First-principles data

Calculations on dissociative electron ionisation of an isolated Ta(O)H2 molecule into Ta(O)H⁺, atomic hydrogen and 2 outgoing electrons with r2SCAN-D4//ωB97X-D3(BJ) (remark: not checked against measurements; a ground state's spin is unsure) yield a thermochemical onset at 0 K of 11.06 eV.

Calculations on a free-standing (101) film of 5 cation layers cut from tetragonal (P42/nmc) HfO2 (indexed on a 3.6 × 3.6 × 5.2 Å cell, with 3 HCl taken up on each face per 45 Å² cell) with one-shot HSE06 on r2SCAN+rVV10 orbitals and geometries (remark: this method missed its lab check; it may have no barrier to the lower form; some molecules are loosely bound and turn easily; sensitive to the arrangement of H; only metastable; the k-mesh can miss a band edge) yield an ionization energy from the bulk VBM averaged over both surfaces of 9.22 eV.

With r2SCAN on r2SCAN+rVV10 geometries, we obtain for a surface Ta atom (bonded to H and 5 N, and to B of the adsorbate; 0.6 Å below the adsorbate-free surface's top heavy atom; one of 2 alike) beside reacted B2H6 (rearranged) on structurally distorted (100)-oriented cubic TaN with a bare surface (adsorbed at a surface density of 0.65 × 10¹⁴ per cm²) (remark: the thin slab distorts; the surface is metastable, as it has a lower form; other products may be lower) a Bader charge on Ta in the ground state of 1.70 e, a Bader charge of Ta with the core hole (hole charge included) of 1.20 e and a difference between the highest and lowest initial-state Ta 4f7/2 shifts of like atoms of 0.08 eV.

Calculations on WSe2 (2H polytype, P63/mmc) containing 5.0×10²⁰ Ta atoms per cm³ on 3.12% of its W lattice sites (bulk layered host at its undoped r2SCAN+rVV10 lattice constants, regularly spaced neutral dopants, without spin-orbit effects) with TASK on r2SCAN+rVV10 geometries (remark: not checked against measurements) yield an energy of the conduction valley at 0.25 of the way from K to H relative to the band edge (undoped host) of 0.096 eV, a change on doping in the energy of the conduction valley at 0.25 of the way from K to H relative to the band edge of 0.016 eV, a depth of the valence valley at K below the valence band edge (undoped host) of 0.222 eV and a change on doping in the depth of the valence valley at K below the valence band edge of -0.040 eV.

Calculations on substitutional N on the O site in a Mo(110)/monoclinic HfO2(010)/Mo(110) stack with 5.6 excess O atoms per nm² (N = 9.4×10¹³ cm⁻², 1.7 Å from the electrode's outermost plane at interface 1, site with 2 Hf and 1 Mo bonds) with LAK (remark: one site in one model; only its sign was checked against measurements) yield an electron barrier shift (positive for an increase in effective work function) of 0.04 eV.

Calculations on an In atom (neighbours O at 2.01, 2.10, 2.21, 2.23 and 2.28 Å; nearest metal Zn at 3.01 Å; 2.24 Å from the defect) at an O vacancy (charge +1; the missing O was bonded to 1 In, 1 Ga and 2 Zn; nearest metals Zn at 1.9 Å, Zn at 1.9 Å, In at 2.2 Å, Ga at 2.9 Å and Ga at 3.6 Å) in amorphous In-Ga-Zn oxide (In:Ga:Zn = 1:1:2) with r2SCAN meta-GGA (remark: a learned potential made the glass; it may ionize in a larger cell; this form is never the stable one in HSE06) yield a Ns↑ − Ns↓ in the atom's PAW sphere of 0.006 electrons, a p contribution to the atom's net spin in its projector augmented-wave (PAW) sphere of 0.010 electrons and a d-orbital spin population in the atom's PAW sphere of 0.008 electrons.

With rev-vdW-DF2, we obtain for vacant Sn site in free-standing monolayer 1T-SnSe2 (remark: its spin or shape changed in this method; such values missed their lab check) a trap level Et − Ev (-1/-2) of 1.49 eV, a trap depth Ec − Et (-1/-2) of -0.77 eV and a (-1/-2) charge transition level relative to the vacuum level of -4.69 eV.

Calculations on a single water molecule incorporated molecularly or as two hydroxyl groups in amorphous indium gallium zinc oxide (In:Ga:Zn = 3:1:2) (charge 0, as two hydroxyls, with O bonded to In at 2.19 Å, In at 2.21 Å, In at 2.27 Å, and O bonded to Zn at 2.03 Å, In at 2.10 Å) with r2SCAN meta-GGA (remark: a learned potential made the glass) yield a largest harmonic vibrational wavenumber with only the defect atoms free to move of 2992 cm-1 and a mean q_Bader of that O of -1.30 e.

Calculations on polar orthorhombic (Pca21) HfO2 with Ca on 3.12% of the cation sites and compensating vacancies on 1.56% of the O sites (stress-free, one quasi-random Hf31CaO63 cell) with HSE06 hybrid DFT (remark: not checked against measurements) yield a Hill-averaged bulk modulus of 214 GPa and a Hill average of the shear modulus, μH of 111 GPa.

With RPBE//rev-vdW-DF2, we obtain for the decomposition of surface-bound CH2CCH2 to surface-bound CH2C and CH2 on silicon-terminated tetragonal WSi2(112) (remark: the surface itself rearranges) an Ea from the adsorbed reactant of 0.88 eV and an apparent activation barrier, referenced to the gas-phase reactant of -0.39 eV.

Calculations on an In atom (neighbours O at 2.03, 2.03, 2.10 and 2.13 Å; nearest metal Ga at 3.12 Å; 5.31 Å from the defect) at an O vacancy (charge +1; the missing O was bonded to 2 In and 1 Ga; nearest metals Ga at 2.0 Å, In at 2.3 Å, In at 2.4 Å, Ga at 2.9 Å and In at 3.5 Å) in amorphous In-Ga oxide (In:Ga = 3:1) with HSE06 on r2SCAN geometries (remark: a learned potential made the glass; it may ionize in a larger cell; this form is never the stable one in HSE06) yield a Ns↑ − Ns↓ in the atom's PAW sphere of 0.007 electrons, a p contribution to the atom's net spin in its projector augmented-wave (PAW) sphere of 0.001 electrons and a d-orbital spin population in the atom's PAW sphere of 0.001 electrons.

Calculations on interfacial C at coincident Ir(111)/TiN(001) (Γ = 1/1.02 atoms/nm², 16:11 interface supercell, twisted by 4.3°, TiN lattice strained 3.6% and 0.3%) with r2SCAN meta-GGA (remark: not checked against measurements; an idealized interface, with no sites tried inside the TiN) yield a free surface segregation energy, bulk Ir interstitial site → TiN fracture surface (negative when surface-bound) of -0.47 eV.

With r2SCAN meta-GGA, we obtain for nitrogen at the Σ9 (221)[1-10] symmetric tilt grain boundary in fcc copper (on an Cu site in the boundary plane, one solute per 0.77 nm²) (remark: this method missed its lab check) a segregation energy from interstitial solution in bulk copper (negative when the solute is bound) of -0.14 eV.

With PBE0-D3(BJ) on r2SCAN+rVV10 geometries, we obtain for the reaction Si-O + HF → Si-F + H-O of one molecule with one Si-O bond in low-density non-crystalline SiO2 (site selected as typical, Si–O distance 1.61 Å, first shell of 4 O for the attacked Si and 2 Si for the leaving O, Si–O–Si = 146°) (remark: the glass is a bond-switching model; the attacked bond doesn't fully break) a computed zone-centre energy gap of the cell at the reaction's saddle point of 8.26 eV and a computed HOMO–LUMO gap of the product cell at Γ of 8.13 eV.

Calculations on the gas-phase reaction ReCp(CO)2(CNMe) → ReCp(CO)2 + CNMe (CNMe: methyl isocyanide) with CCSD(T)//PBE0-D3(BJ) (remark: not checked against measurements) yield a bond dissociation enthalpy at 298 K of 278.1 kJ/mol.

With optB88-vdW//r2SCAN+rVV10, we obtain for tricarbonyl(trimethylenemethane)ruthenium adsorbed on a full inhibitor layer of butanal (bound by butanal → C4H7O* + ½ H2; 5.9 per nm²) on clean (110) surface of molybdenum (1.54 nm² periodic slab model) (remark: not checked against measurements) a molecular adsorption energy (negative if bound) of -0.58 eV.

With PBE0-D3(BJ)//ωB97X-D3(BJ), we obtain for the gas-phase dissociative electron attachment e⁻ + Y(MeCp)3 → Y(MeCp)2 + MeCp⁻ (remark: not checked against measurements) a thermochemical onset at 0 K of 2.33 eV.

Calculations on CH3NCH(a) → CH2NCH(a) + H(a) on the Al-terminated (001) face of θ-CuAl2 with RPBE//rev-vdW-DF2 yield an Ea from the adsorbed reactant of 0.96 eV.

With optB88-vdW//rev-vdW-DF2, we obtain for the reaction cyclo[CCHCHCHCHCH]* + O* → cyclo[CCCHCHCHCH]* + OH* on Ru(10-15) (remark: the same calculation in rev-vdW-DF2 missed its lab check) an ETS − EIS, with the reactants adsorbed separately as the initial state of 1.67 eV.

Calculations on interstitial H in a stack of monoclinic HfO2(001) between Ti3AlC(001) electrodes (8.5 Å from the electrode's outer plane at interface 1, in the monoclinic HfO2, 7.5×10¹³ per cm²) with r2SCAN meta-GGA (remark: one site in one model) yield a charge state at the electrode Fermi level of -1 e, a number of electrons donated to the metal gate by the defect, Bader partitioning of -0.17, a net atomic charge of H from Bader analysis of -0.53 e and a d(H–Hf), shortest bond of the H atom of 1.94 angstrom.

With r2SCAN meta-GGA, we obtain for an O atom (bonded to 2 In and 1 Ga at 1.84 to 2.10 Å) in a-InGaZnO4 at a low density of 4.75 g/cm³ (pristine structure from quench run 3) (remark: such values missed their lab check; a learned potential made the glass) a ¹⁷O quadrupole coupling C_Q (eQV_zz/h) of 4.56 MHz and an asymmetry parameter η of the electric field gradient tensor of 0.49.

Calculations on a surface Si atom (bonded to 4 Ni and Si, and to Ta of the adsorbate; level with the adsorbate-free surface's top heavy atom) beside reacted TaCl5 (split into Cl3Ta (on Ni and Si) and 2 × Cl (on Si)) on clean (010) face of orthorhombic NiSi (Pnma, shortest axis b) (adsorbed at a surface density of 0.89 × 10¹⁴ per cm²) with RPBE ΔSCF on r2SCAN+rVV10 geometries (remark: its lab check passed, but had no case like this; the thin slab distorts; the surface is metastable, as it has a lower form; other products may be lower) yield a Si 2p3/2 core-level binding energy relative to EF (calibrated against one experimental peak) of 99.33 eV and a binding energy offset of the silicon 2p3/2 photoemission peak from the substrate's own peak of -0.35 eV.

Calculations on P42/nmc tetragonal ZrO2, Gd on 6.25% of cation sites, compensating O vacancies on 1.56% of O sites (on a (111) polar-phase template at 0% epitaxial strain, in its own energetically favored orientation, one Zr30Gd2O63 quasirandom configuration) with r2SCAN+rVV10 yield an effective coordination number of Gd of 7.8, an average length of bonds to Gd of 2.344 angstrom, an effective coordination number of Zr of 6.7, an average length of bonds to Zr of 2.156 angstrom, an effective coordination number of O of 3.4 and an average length of bonds to O of 2.165 angstrom.

Calculations on an ordered monolayer of the carboxylic acid C5H10O2 (R-COOH → RCOO* + H*, R = butyl, H* on a surface anion) on (001) face of bare monoclinic WO3 (areal density 3.69 nm⁻², 2-molecule supercell) with rev-vdW-DF2 (remark: protons moved, so the layer isn't quite the equation's product) yield a n(gauche) for the tail bonds of 0 per cell, an average number of bonds formed with the substrate of 1 per molecule and an average length of the bonds between the molecule's oxygen and surface tungsten of 2.25 angstrom.

Calculations on the reaction Si-Si + H2 → Si-H + H-Si of one molecule with one Si-Si bond in hydrogenated amorphous SiC with 42 atomic percent hydrogen (simulated as Si40C44H60) (at one 2.49 Å bond picked for a low product, with the attacked Si bonded to 3 C and 1 Si, and the leaving Si to 1 H, 2 C and 1 Si at angles of 96°, 107° and 119° to the bond, at the transition state) with r2SCAN+rVV10 (remark: the glass is a bond-switching model; other bonds change too) yield a net Bader charge of the silicon atom under attack of 2.56 e, a net Bader charge on the departing Si of 2.17 e, a q_Bader(attacking H of the molecule) of -0.37 e and a transferred-H Bader charge of -0.38 e.

With RPBE ΔSCF on r2SCAN+rVV10 geometries, we obtain for an N atom (in H3N2; bonded to 2 H and N, and to Ir of the surface) of the adsorbed product of the step N2H4 → NHNH2* + H* (N2H4 dissociates at a bond to H) on bare Ir(111) (coverage 0.98 per nm²) (remark: the product may have lower forms) a N 1s core-level binding energy relative to EF (calibrated against one experimental peak) of 400.78 eV.

With rev-vdW-DF2, we obtain for SiI3_ad → SiI2_ad + I_ad on IrSi (011) (Si-terminated, axes b < a < c) (remark: this method missed its lab check; the saddle has no imaginary mode on a rigid slab) an Ea from the adsorbed reactant of 0.00 eV.

Calculations on YZn12 (space group I4/mmm) (r²SCAN geometry) with LAK yield a ballistic conductance per unit area across the (001) plane of 0.590 ×10¹⁵ S/m², a ballistic conductance per unit area across the (100) plane of 0.375 ×10¹⁵ S/m², a ballistic conductance per unit area across the (110) plane of 0.397 ×10¹⁵ S/m², a ballistic conductance per unit area across the (101) plane of 0.549 ×10¹⁵ S/m² and a ballistic conductance per unit area across the (111) plane of 0.520 ×10¹⁵ S/m².

Calculations on a C dangling bond (backed by three Si) near the interface of nitrided SiO2 on 4H-SiC(11-20) (0.8 Å into the 4H-SiC from interface 1, Fermi level at the VBM of 4H-SiC, against H2 molecules) with HISS (remark: one site in one model; not checked against measurements) yield a defect formation energy from the H-passivated site, charge state +1 of 2.60 eV, a defect formation energy from the H-passivated site, charge state 0 of 2.25 eV and a defect formation energy from the H-passivated site, charge state -1 of 4.30 eV.

With r2SCAN+rVV10 with PBEsol's Born charges and ε∞, we obtain for Sr4Ti3O10 (Ruddlesden-Popper) ((001) film clamped to the lattice of SrRuO3, space group I4/mmm, the ideal Ruddlesden-Popper cell's axes a ≤ b, single domain at 0 K and fixed strain) (remark: this method missed its lab check; functionals disagree on whether it's polar) a min. principal dielectric constant (static) of 36.1, a middle eigenvalue of the static dielectric tensor of 740 and a largest eigenvalue of the static dielectric tensor of 890.

Calculations on the reaction C2H5* + O* → C2H4* + OH* on Rh(111) with harmonic transition-state theory on r2SCAN+rVV10//rev-vdW-DF2 (remark: the same calculation in rev-vdW-DF2 missed its lab check on barriers; the slab's lower magnetic state isn't used) yield a common logarithm of the rate constant of the forward reaction in s⁻¹ per site, at 200 °C and unit coverages of 2.8, a common logarithm of the rate constant of the forward reaction in s⁻¹ per site, at 300 °C and unit coverages of 4.5, a common logarithm of the rate constant of the forward reaction in s⁻¹ per site, at 400 °C and unit coverages of 5.7 and a common logarithm of the rate constant of the back reaction in s⁻¹ per site, at 300 °C and unit coverages of 2.9.

With HSE06 ΔSCF, we obtain for an O atom (bonded to 1 Ga at 1.88 Å, 1 Zn at 1.91 Å, 1 Cu at 2.09 Å and 1 In at 2.27 Å; bonded to the added Cu; 3.4 Å into the amorphous InGaZnO4 from the interface) at Cu on Ga's site with added H (charge 0; spin moment 1 μB; 1.6 Å into the amorphous InGaZnO4 from the interface) in a stack of amorphous Al2O3 on an amorphous InGaZnO4 substrate (remark: atoms' shifts narrowly missed their lab check; one small model of the interface; the mean of any spin-split line) a defect-induced shift in the O 1s binding energy of the same atom of -0.56 eV.